Simulation summary

According to PET-OMat-S (machine-learned potential), In3Al2P2N2As in Pm (+2% uniaxial strain along [001]) has a strain energy E$_{s}$ of 3.256 meV per atom and a uniaxial stress σ (positive in tension) of 2.576 GPa.

According to hybrid DFT (HSE06), NbWMn4 in P-3m1 (+1% biaxial strain in the (0001) plane) has a strain energy E$_{s}$ of 3.713 meV per atom and a ⟨σ$_{∥}$⟩ (tension positive) of 4.734 GPa.

At the MEAM (force field) level, PdCu8 in I4/mmm (+2.4% uniaxial strain along [001]) shows a strain energy E$_{s}$ of 1.642 meV per atom and a uniaxial stress σ (positive in tension) of 1.904 GPa.

According to DFT-PBEsol, SrSn$_{3}$Ti$_{4}$O$_{12}$ in Amm2 (uniaxially strained by -1.5% along [010]) has a strain energy E$_{s}$ of 1.083 meV per atom and a uniaxial stress σ (positive in tension) of -1.838 GPa.

According to DFT-PBEsol, La$_{3}$NbO$_{7}$ in Cmcm (sheared by +3.6% between the [001] and [100] axes) has a strain energy E$_{s}$ of 5.411 meV per atom and a shear stress σ$_{s}$ of 3.280 GPa.

According to SevenNet-l3i5 (machine-learned potential), Ti$_{2}$AlC MAX phase (+1.5% equibiaxial strain in (10$\bar{1}$0)) has a strain energy E$_{s}$ of 4.915 meV per atom and a ⟨σ$_{∥}$⟩ (tension positive) of 3.660 GPa.

At the SevenNet-l3i5 (machine-learned potential) level, Zr$_{2}$CrMnCo$_{2}$ in Cmcm (+1.5% equibiaxial strain in (100)) shows a strain energy E$_{s}$ of 5.292 meV per atom and a ⟨σ$_{∥}$⟩ (tension positive) of 3.841 GPa.

According to DFT (r2SCAN), gamma-trititanium pentoxide (sheared by +4.5% between the [010] and [100] axes) has a strain energy E$_{s}$ of 5.635 meV per atom and a shear stress σ$_{s}$ of 3.488 GPa.

According to DFT-PBEsol, Ga2InPAs2 in P3m1 (-1.5% biaxial strain in the (0001) plane) has a strain energy E$_{s}$ of 5.173 meV per atom and a ⟨σ$_{∥}$⟩ (tension positive) of -2.320 GPa.

At the DFT (LDA) level, a sheet of ZrSnSSe$_{3}$ (ΔL/L$_{0}$ = +2% along the in-plane direction orthogonal to a shortest lattice vector, other dimensions clamped) shows a strain energy E$_{s}$ of 2.609 meV per atom and a uniaxial stress as force per unit width (positive for tension) of 1.061 N/m.

At the MACE-MPA-0 (machine-learned potential) level, ordered Cd$_{0.25}$Hg$_{0.75}$S$_{0.5}$Te$_{0.5}$ in R3m (uniaxially strained by -1% along [1$\bar{1}$00]) shows a strain energy E$_{s}$ of 0.375 meV per atom and a uniaxial stress σ (positive in tension) of -0.369 GPa.

According to DFT-PBEsol, RuAl$_{2}$ in I4/mmm (+1.5% biaxial (100) strain at constant perpendicular cell length) has a strain energy E$_{s}$ of 7.451 meV per atom and a ⟨σ$_{∥}$⟩ (tension positive) of 5.793 GPa.

According to DFT (r2SCAN), UCoP$_{2}$ in P4/nmm (uniaxially strained by +2% along [001]) (remark: doubtful) has a strain energy E$_{s}$ of 3.185 meV per atom and a uniaxial stress σ (positive in tension) of 3.260 GPa.

According to SevenNet-l3i5 (machine-learned potential), iron monoaluminide in Pm$\bar{3}$m (+1.6% biaxial (111) strain at constant perpendicular cell length) has a strain energy E$_{s}$ of 8.729 meV per atom and a ⟨σ$_{∥}$⟩ (tension positive) of 7.095 GPa.

At the MACE-MPA-0 (machine-learned potential) level, Ta$_{3}$Cu$_{5}$ in P4/mmm (+0.8% equibiaxial strain in (001)) shows a strain energy E$_{s}$ of 0.919 meV per atom and a ⟨σ$_{∥}$⟩ (tension positive) of 1.254 GPa.

According to DFT-PBEsol, CoNi3Al4 in Pmmm (+2% biaxial strain in the (100) plane) (remark: doubtful) has a strain energy E$_{s}$ of 5.057 meV per atom.

At the rSCAN level, gold (+1.5% equibiaxial strain in (111)) (remark: doubtful) shows a strain energy E$_{s}$ of 1.541 meV per atom.

At the mBEEF level, Ba$_{2}$ZrS$_{2}$Te$_{2}$ in I4/mmm (uniaxially strained by +1.5% along [001]) shows a strain energy E$_{s}$ of 1.082 meV per atom and a uniaxial stress σ (positive in tension) of 0.801 GPa.

According to EAM (force field), Fe$_{2}$Ni$_{7}$ in P$\bar{6}$2m (+2.4% biaxial (10$\bar{1}$0) strain at constant perpendicular cell length) has a strain energy E$_{s}$ of 15.14 meV per atom and a ⟨σ$_{∥}$⟩ (tension positive) of 8.504 GPa.

According to PET-OMat-S (machine-learned potential), neptunium disilicide in C2/c (+1% equibiaxial strain in (010)) has a strain energy E$_{s}$ of 2.649 meV per atom and a ⟨σ$_{∥}$⟩ (tension positive) of 2.233 GPa.

According to DFT (r2SCAN), indium disilicate in C2/m (uniaxially strained by +1.6% along [001]) has a strain energy E$_{s}$ of 1.370 meV per atom and a uniaxial stress σ (positive in tension) of 2.492 GPa.

At the SevenNet-l3i5 (machine-learned potential) level, MgLa$_{3}$Ce$_{3}$Sn in P$\bar{4}$m2 (+3% biaxial (110) strain at constant perpendicular cell length) shows a strain energy E$_{s}$ of 12.38 meV per atom and a ⟨σ$_{∥}$⟩ (tension positive) of 2.018 GPa.

According to SevenNet-l3i5+D3(BJ) (machine-learned potential), CuNiSbS3 in P212121 (+1% biaxial strain in the (001) plane) (remark: doubtful: it relaxed to a cell whose proportions differ from the given one's by over 8%) has a strain energy E$_{s}$ of 0.732 meV per atom and a ⟨σ$_{∥}$⟩ (tension positive) of 0.652 GPa.

According to r2SCAN+D4, C$_{10}$H$_{8}$N$_{6}$ in P2$_{1}$/c (sheared by +1.12% between the [100] and [010] axes) has a strain energy E$_{s}$ of 0.028 meV per atom and a shear stress σ$_{s}$ of 0.081 GPa.